{"formula": "MnFe3", "sg": "P-6m2", "xc": "MEAM (force field)", "atomic volume [Å³ per atom]": 11.9}
{"formula": "CoNi3Si8", "sg": "Pm-3m", "case": "+1% biaxial strain in the (001) plane", "xc": "r2SCAN", "atomic volume [Å³ per atom]": 12.9}